Calculated properties

## TlPt2Se3 [P-3m1]
PBE results
ρ: 9.08 g/cm3
cohesive energy per atom: 3.94 eV/atom

## HfNF [No. 129]
r2SCAN results
ρ: 11.65 g/cm3
formation energy ΔEcp relative to the most competing phases: 171 meV/atom

## SiPS [Cmm2]
r²SCAN+rVV10 results
ρ: 2.34 g/cm3
formation energy ΔEcp relative to the most competing phases: 99 meV/atom
cohesive energy per atom: 4.18 eV/atom

## KPtAu [No. 74]
r2SCAN results
ρ: 11.48 g/cm3
cohesive energy per atom: 3.63 eV/atom
density of states at the Fermi level: 0.33 per eV per atom